Simulation summary

## Ti2Pd2Au2InAl (P-4m2)
PET-OMat-S (machine-learned potential) results
E<sub>form</sub>: -0.5 eV atom⁻¹

## CoIr<sub>2</sub>Si<sub>6</sub> (P-3m1)
SCAN results
E<sub>form</sub>: -0.5 eV atom⁻¹

## PtPbF<sub>6</sub> (R-3)
HSE06 results
E<sub>form</sub>: -1.9 eV atom⁻¹

## HfInSn (Cmcm)
r2SCAN+SOC results
E<sub>form</sub>: -0.2 eV atom⁻¹

## Ni<sub>2</sub>Al<sub>2</sub>Ge (P-3m1)
HSE06 results
E<sub>form</sub>: -0.5 eV atom⁻¹

## Mo3Ru (Immm)
LDA results
remark: doubtful: it includes the strain energy of another functional's geometry
E<sub>form</sub>: 0.1 eV atom⁻¹

## ScPt<sub>2</sub>Ga (P6<sub>3</sub>/mmc)
optB88-vdW results
E<sub>form</sub>: -1.0 eV atom⁻¹

## TiNI (P4/nmm)
HSE06+D3(BJ) results
E<sub>form</sub>: -1.3 eV atom⁻¹

## Sc2SeTe2 (R-3m)
LDA results
remark: doubtful: it includes the strain energy of another functional's geometry
E<sub>form</sub>: -1.3 eV atom⁻¹

## AuCuZnAl (P4mm)
r2SCAN results
E<sub>form</sub>: -0.2 eV atom⁻¹

## Au<sub>2</sub>Ni<sub>2</sub>AsP (P4mm)
AM05 results
remark: doubtful: it includes the strain energy of another functional's geometry
E<sub>form</sub>: -0.1 eV atom⁻¹

## ordered ZnTe<sub>0.25</sub>Se<sub>0.75</sub> (Cm)
HSE06 results
E<sub>form</sub>: -0.7 eV atom⁻¹

## In2Ga3AlP2As4 (P1)
LDA results
E<sub>form</sub>: -0.3 eV atom⁻¹

## Ag<sub>2</sub>CuPS<sub>4</sub> (I-4)
PBEsol results
E<sub>form</sub>: -0.2 eV atom⁻¹

## As<sub>2</sub>Sb<sub>2</sub>S<sub>3</sub>Se<sub>3</sub> (R3m)
HSE06+D3(BJ) results
E<sub>form</sub>: -0.2 eV atom⁻¹

## MgCdZnS<sub>3</sub> (R3m)
SevenNet-0 (machine-learned potential) results
E<sub>form</sub>: -0.9 eV atom⁻¹

## Ir<sub>3</sub>PtAl<sub>4</sub> (P4/mmm)
LAK results
remark: doubtful: it includes the strain energy of another functional's geometry
E<sub>form</sub>: -1.0 eV atom⁻¹

## ordered CdS<sub>0.25</sub>Se<sub>0.75</sub> (P3m1)
MS-PBEl results
remark: doubtful: it includes the strain energy of another functional's geometry
E<sub>form</sub>: -0.6 eV atom⁻¹

## Au<sub>2</sub>GeSSe<sub>2</sub> (Imm2)
r2SCAN results
E<sub>form</sub>: 0.0 eV atom⁻¹

## PbGe3 (R-3m)
SOGGA results
E<sub>form</sub>: 0.2 eV atom⁻¹

## Pb<sub>2</sub>NiN<sub>2</sub> (Fmmm)
SevenNet-l3i5 (machine-learned potential) results
E<sub>form</sub>: 0.6 eV atom⁻¹

## Sr<sub>4</sub>Te<sub>3</sub> (R-3m)
r2SCAN-L results
E<sub>form</sub>: -1.6 eV atom⁻¹

## TaPt2 (Cmcm)
MACE-MPA-0 (machine-learned potential) results
E<sub>form</sub>: -0.8 eV atom⁻¹

## NbW<sub>2</sub>C (Cmcm)
HSE06 results
E<sub>form</sub>: 0.1 eV atom⁻¹

## ZnSnO<sub>3</sub> (Amm2)
r2SCAN results
E<sub>form</sub>: -1.5 eV atom⁻¹

## CoPt (Pmma)
HSE06 results
remark: not the ground state
E<sub>form</sub>: -0.5 eV atom⁻¹
expt.: CoPt (P4/mmm): formation enthalpy -26.8 kJ/mol (ordered)

## Nb<sub>4</sub>AuGaC<sub>2</sub> (P-6m2)
PBEsol results
E<sub>form</sub>: -0.6 eV atom⁻¹

## ZrTaSn<sub>2</sub>S<sub>4</sub>Se<sub>4</sub> (C2/m)
r2SCAN results
remark: doubtful: it includes the strain energy of another functional's geometry
E<sub>form</sub>: -0.9 eV atom⁻¹

## TiWRhAl<sub>3</sub> (Amm2)
PBEsol results
E<sub>form</sub>: -0.4 eV atom⁻¹

## RbKTl<sub>2</sub>Br<sub>3</sub>Cl (Pm)
PBEsol results
E<sub>form</sub>: -1.4 eV atom⁻¹

## LiBiH<sub>6</sub> (P312)
PBEsol results
E<sub>form</sub>: 0.4 eV atom⁻¹

## YOs (P63/mmc)
r2SCAN+D3(BJ) results
E<sub>form</sub>: -0.2 eV atom⁻¹